tetragonal F2 Sr2 Te1 (I4/mmm) by DFT (r2SCAN) => volume 22.8 A^3/atom
RbVOF3 (Pbam) by r²SCAN+U => ∂E_g/∂p 2.4 meV/GPa, computed hydrostatic deformation potential of the gap (dE_g/dlnV) -0.08 eV, computed dE_g^dir/d ln V -0.06 eV, slope of ln(magnetic moment) vs. ln(volume) 0.08, bulk modulus B 31.6 GPa
tetragonal Cu1 Pd4 Pt5 (P4/mmm) by DFT (r2SCAN) => m(Cu) 0.06 Bohr magnetons
Rh5IrZn4 (P4/mmm) by DFT (r2SCAN) => real part of the dielectric constant at a wavelength of 633 nm -9.8, ε_2 at 633 nm 21
orthorhombic B4 Si1 V3 (Pmmm) by DFT (r2SCAN) => average Bader charge of V 1.13 e, average Bader charge of Si 0.10 e, average Bader charge of B -0.88 e
orthorhombic In6 La5 Mg1 (Immm) by DFT (r2SCAN) => unscreened Drude plasma frequency ħω_p 2.83 eV, lowest of the three principal unscreened plasma energies 2.32 eV, lowest plasmon energy 11.45 eV, plasmonic figure of merit −ε′/ε″ at 633 nm 0.13, opaque-surface solar absorptance α_sol 39 %, visible light transmission (VLT) through a 10 nm film 19 %
triclinic C12H8CdN8S2 (P-1) by r²SCAN+rVV10 => V_zz at the Cd nucleus 11.0 ×10²¹ V/m², EFG asymmetry (Cd) 0.42, V_zz at the S nucleus 20.5 ×10²¹ V/m², EFG asymmetry (S) 0.20, magnitude of C_Q(S) 34.4 MHz, highest pure quadrupole resonance frequency of sulfur 17.3 MHz
Sr2Al7Ge (P4mm) by DFT (r2SCAN) => V_zz at the Ge nucleus -0.38 ×10²¹ V/m², EFG asymmetry (Ge) 0.00, magnitude of C_Q(Ge) 1.82 MHz, highest pure quadrupole resonance frequency of germanium 0.304 MHz
orthorhombic Co1 O4 P1 (Pca2_1) by r²SCAN+U shifted to the HSE06 gap => zero-frequency electronic refractive index 1.75, electronic part of the relative permittivity (ε_el) 3.07, refractive index n (λ = 589 nm) 1.85, long-wavelength birefringence 0.017, double refraction for 589 nm light 0.034, Abbe coefficient 7.8
tetragonal Hf1 Mo5 Nb4 (P4/mmm) by DFT (r2SCAN) => ρλ figure of merit along the worst transport axis 9.78 ×10⁻¹⁶ Ω m²
Bi2Te3-type In2Te3 by r²SCAN+rVV10 => unscreened Drude plasma frequency ħω_p 2.39 eV, lowest of the three principal unscreened plasma energies 2.07 eV, lowest plasmon energy 14.83 eV, opaque-surface solar absorptance α_sol 57 %, visible light transmission (VLT) through a 10 nm film 29 %, energy width ΔE of the hyperbolic window 0.00 eV
triclinic PdC10N2H8Cl4 (P-1) by r²SCAN+rVV10 => valence-band separation E_v1 − E_v2 0.38 eV
orthorhombic Ag1 Cr1 O6 Se2 (Pna2_1) by r²SCAN+U => formation energy from the elements -1.22 eV/atom
CuP4S3Br (P-1) by r²SCAN+rVV10 => Cu 3d orbital occupancy per atom 9.7, occupied Cu 3d band center relative to the valence band maximum -1.82 eV, P 3p orbital occupancy per atom 3.2, S 3p orbital occupancy per atom 4.3, Br 4p orbital occupancy per atom 5.6, occupied Br 4p band center relative to the valence band maximum -2.47 eV
orthorhombic Cd2 F8 Sn1 Zn1 (Cmmm) by r²SCAN with spin–orbit coupling => r2SCAN+SOC band gap 2.96 eV
monoclinic Ca8 In2 Zn1 (C2/m) by DFT (r2SCAN) => ρλ figure of merit along the worst transport axis 82.2 ×10⁻¹⁶ Ω m², transport spin polarization P_t 71 %
monoclinic Cu5 Si2 Te7 (C2) by r²SCAN+rVV10 => barycentre of the filled part of the Te 5p band referenced to the Fermi energy -3.36 eV
rhombohedral Np1 S8 Tl3 Y3 (R-3m) by r²SCAN+rVV10 => computed bandgap 1.10 eV
trigonal Bi1 Ca1 Cl6 Tl1 (P-31c) by r²SCAN+rVV10 => formation energy from the elements -1.74 eV/atom
cubic Mo1 Nb3 O12 Sr4 (Im-3m) by r²SCAN+U => formation energy from the elements -3.09 eV/atom
triclinic Cu1 F8 K2 Pb1 (P-1) by DFT (r2SCAN) => magnetic moment per atom 0.08 Bohr magnetons per atom
Tl2PbCr2O8 (R-3m) by DFT (r2SCAN) => in-plane (ab) hole effective mass 1.8 m₀, hole effective mass along c 4.3 m₀
tetragonal ordered TiIn0.5Al0.5 (P4/mmm) by DFT (r2SCAN) => magnetic moment per atom 0.00 Bohr magnetons per atom
monoclinic C17H20Br2O (P2_1) by r²SCAN+rVV10 => first-neighbor distance r(C–H) 1.08 Å, first-neighbor distance r(C–O) 1.21 Å, minimum C–C interatomic distance 1.38 Å, first-neighbor distance r(C–Br) 2.01 Å
trigonal Ag1 In1 Mo2 O8 (P-3m1) by r²SCAN shifted to the HSE06 gap => index of refraction at 589 nm for light polarized perpendicular to the c-axis 1.97, refractive index n_c at 589 nm 2.00
TlIn2CrBr6 (P21/c) by r²SCAN+U+rVV10 => V_zz at the Cr nucleus 0.79 ×10²¹ V/m², EFG asymmetry (Cr) 0.77, magnitude of C_Q(Cr) 2.87 MHz, highest pure quadrupole resonance frequency of chromium 1.57 MHz
CH4BaN6O4 (P-1) by r²SCAN with spin–orbit coupling => r2SCAN+SOC band gap 3.39 eV
V12IrSi3 (Pmmm) by DFT (r2SCAN) => B_0 218 GPa
hexagonal Er1 Pd1 Tl1 (P-62m) by DFT (r2SCAN) => shear modulus of elasticity 31.5 GPa, Young's modulus (Y) 85.3 GPa, Poisson coefficient 0.35, density ρ 12.3 g/cm^3, bulk modulus B 95.1 GPa, universal anisotropy factor A_U 0.19
orthorhombic Ba1 Np2 O6 Sr1 (Cmmm), 237Np Mössbauer parameters by DFT (r2SCAN) => Np IS vs. NpAl2 -10 mm/s
La2WO4(TeO3)2 (C2/c) by DFT (r2SCAN) => B_0 85 GPa
rhombohedral Au2 Mg4 Zn1 (R-3m) by DFT (r2SCAN) => intraband plasma frequency 6.39 eV, Fermi velocity v_F (rms) 10.2 ×10⁵ m/s, ρλ 13.0 ×10⁻¹⁶ Ω m², ω_p,min 5.82 eV, max. plasma freq. 6.66 eV, resistivity × MFP along the best axis 12.2 ×10⁻¹⁶ Ω m²